Calculations on tetragonal LaPtAuAl2(100) [P4/nmm, #129] (film thickness 6.6 Å) with DFT-PBEsol yield an E_vac − E_F of 3.86 eV.
Calculations on hexagonal TiTaAlN(11-20) [P-6m2, #187] (film thickness 7.5 Å) with HSE12s+SOC yield a computed VBM–CBM gap of 0.00 eV.
Calculations on trigonal HgGaTeI [P3m1, #156] with PET-OMat-S+D3(BJ) (machine-learned potential) yield a volume of 32.9 Å3/atom.
With HSEsol, we obtain for tetragonal Ca6ZnAl(100) [I4/mmm, #139] (film thickness 5.3 Å) an E_vac − E_F of 3.00 eV.
With PET-OMat-S (machine-learned potential), we obtain for Mg substituting for Cu in Cu3N [Pm-3m] (1 in 24) a ΔE_sub of -0.69 eV.
With r2SCAN+rVV10, we obtain for cubic ZrCoNiZn [F-43m, #216] a volume of 13.5 Å3/atom.
Calculations on a nanosheet of ScGeTe3 with DFT-HSE06 yield a DOS near E_F (about ±0.4 eV) of 0.305 states/eV per atom.
Calculations on a neutral Ir-on-Ga antisite (site 1 of 2) in tetragonal MgScIr4Ga2 [P4/mmm, #123] (simulation box of 32 atoms) with MS1 yield a DOS near E_F (about ±0.4 eV) of 0.361 states/eV per atom.